Within PBEsol, Fe6Co (space group R-3m) is found to have a volume of 11.0 Å³/atom.
Within optB88-vdW, IrV3(110) surface (space group #225) (10.5 Å film) (remark: doubtful: it includes the strain energy of another functional's geometry) is found to have a surface energy of 3.05 J/m2.
Within HSE06, ordered Mg0.5Zn0.5Se(110) surface (space group #122) (4.1 Å film) is found to have an ionization energy of 6.79 eV.
Within r²SCAN+rVV10, O4SnZr(001) surface (space group #15) (5.7 Å film) is found to have an ionization energy of 5.82 eV.
Within r2SCAN, Ba2BiCaO6 (space group #148) is found to have an energy of formation of -2.24 eV/atom.
Within HSE06, C6NbRu4Ta3 (space group #1) is found to have an energy of formation of -0.22 eV/atom.
Within HSE06, N_i× in ordered Mn5Ge1.5Si1.5 (space group #189) (32-atom cell) is found to have a density of states within about 0.4 eV of the Fermi level of 0.309 states/eV per atom, a spin polarisation near the Fermi level of -33.76 %, a net spin moment of the cell of 62.9 μB and a largest spin moment on one atom of 3.689 μB.
Within HSE06, AuPdScZn(110) surface (space group #216) (9.0 Å film) is found to have a computed band gap of 0.00 eV.
Al3Co4Mn (space group #166) was studied in r2SCAN, where its density equals 6.761 g/cm³, its mean distance to the nearest neighbour equals 2.445 Å and its mean distance from Al to its 8 nearest neighbours equals 2.454 Å.
F6Mn2Sr(10-11) surface (space group #162) (10.5 Å film) was studied in PBEsol (remark: doubtful: the result may have an error that comes from the set-up or the analysis), where its largest spin moment on one atom equals 4.329 μB.
Within PET-OMAD-S (machine-learned potential), ScAlGe (space group C2/m) is found to have a lowest optical phonon at the zone centre (negative if imaginary) of 105.8 cm⁻¹.
C8La(10-11) surface (space group #191) (9.5 Å film) was studied in r²SCAN+D3(BJ), where its computed band gap equals 0.00 eV.
Within r²SCAN+SOC, Zn substituting for Ga in Ni3Ga2Al (space group P-3m1) (1 in 12) is found to have a substitution energy of 0.16 eV.
Sn_Cu× (site 1 of 6) in Cu11NiSn4 (space group #25) (32-atom cell) was studied in HSE06, where its density of states within about 0.4 eV of the Fermi level equals 0.214 states/eV per atom.
Within LDA, Au2BaBiSb(100) surface (space group #129) (9.9 Å film) is found to have a computed band gap of 0.00 eV.
Within PBEsol, beta-O7Si2Yb2 is found to have a density of states within about 0.4 eV of the Fermi level of 2.812 states/eV per atom.